α-quartz SiO2 (space group P3221), C on O's site next to Mg on Si's site, in its lowest form at each charge; DD-r2SCAN (remark: the spin is unsure; depends on the cell's size; its two charges lie on unlike sites or axes; not checked against measurements); pressure coefficient of the (0/-1) transition level relative to the valence band maximum: 60 meV/GPa; pressure dependence of the (0/-1) level depth below E$_{C}$, d(E$_{C}$ − E$_{T}$)/dP: 69 meV/GPa
rhombohedral perovskite LAO, Ni on the Al site (Ni$_{\mathrm{Al}}$), in its lowest form at each charge; HSE (remark: rough, as the host's stress is far from linear; not checked against measurements); pressure coefficient of the (0/-1) transition level relative to the valence band maximum: 33 meV/GPa; pressure dependence of the (0/-1) level depth below E$_{C}$, d(E$_{C}$ − E$_{T}$)/dP: -42 meV/GPa